First-principles data

Within DFT-r2SCAN, MnMgBi2S4Cl2 (C2/m) is found to have an electron mass (along b) of 0.28 m_e, an electron mass (at 11° from [10−1]) of 1.0 m_e and an electron mass (at 5° from [101]) of 1.9 m_e.
Within DFT-r2SCAN, Cs3AlTi2O7 (C2/c) is found to have an electron mass (at 13° from [101]) of 12 m_e and an electron mass (at 3° from [10−1]) of 30 m_e.
SiO2 (Pmmn) was studied in DFT-r2SCAN, where its electron mass (along a) equals 0.59 m_e, its electron mass (along c) equals 0.65 m_e and its electron mass (along b) equals 0.67 m_e. Experimentally, SiO2 (amorphous) has an electron mass of 0.5 m_e (film, tunnelling effective mass, thermally grown thin oxide, Fowler-Nordheim tunnelling).
RbBePO4 (Pna21) was studied in DFT-r2SCAN, where its electron mass (along b) equals 0.51 m_e, its electron mass (along c) equals 0.52 m_e and its electron mass (along a) equals 0.56 m_e.
Within DFT-r2SCAN, PdAuF6 (P-1) is found to have an electron mass (at 6° from [01−1]) of 1.7 m_e and an electron mass (along [011]) of 4.7 m_e.
Within DFT-r2SCAN, Cs3Y(BO3)2 (P-3m1) is found to have an electron mass (in the ab plane) of 0.74 m_e and an electron mass (along c) of 0.50 m_e.
Within r²SCAN+rVV10, In2CdSe4 (I-42m) is found to have an electron mass (in the ab plane) of 0.14 m_e and an electron mass (along c) of 0.16 m_e. Experiment gives In2CdSe4 (phase not stated) an electron mass of 0.15 m_e (approximate, thermoelectric power) and an electron mass of 0.15 m_e.
Within r²SCAN+U, SrMnF4 (I41/a) is found to have an electron mass (in the ab plane) of 0.55 m_e and an electron mass (along c) of 0.56 m_e.
Within DFT-r2SCAN, NiBaC2 (Amm2) is found to have an electron mass (along b) of 1.1 m_e, an electron mass (along a) of 1.2 m_e and an electron mass (along c) of 1.4 m_e.
Within r²SCAN+rVV10, C8H8ClCuN2 (P-1) is found to have an electron mass (at 10° from the normal to the ab plane) of 6.2 m_e, an electron mass (at 7° from [110]) of 19 m_e and an electron mass (at 10° from [1−10]) of 21 m_e.
Within r²SCAN+rVV10, Tl2H2Te (R-3m) is found to have an electron mass (in the ab plane) of 0.23 m_e and an electron mass (along c) of 0.35 m_e.
UCaLiBr6 (P-31c) was studied in r²SCAN+U, where its electron mass (in the ab plane) equals 6.3 m_e and its electron mass (along c) equals 4.7 m_e.
SnHgK2Te4 (I-42m) was studied in r²SCAN+rVV10, where its electron mass (in the ab plane) equals 0.27 m_e and its electron mass (along c) equals 0.25 m_e.
Within DFT-r2SCAN, AlFeNaH6 (P312) is found to have an electron mass (in the ab plane) of 1.1 m_e and an electron mass (along c) of 1.2 m_e.
Within r²SCAN+rVV10, ScH2I3 (P63/mmc) is found to have an electron mass (in the ab plane) of 1.9 m_e and an electron mass (along c) of 0.45 m_e.
Within DFT-r2SCAN, Bi2SiO5 (C2/c) is found to have an electron mass (at 3° from [10−1]) of 0.76 m_e, an electron mass (along b) of 0.92 m_e and an electron mass (at 15° from [101]) of 1.4 m_e.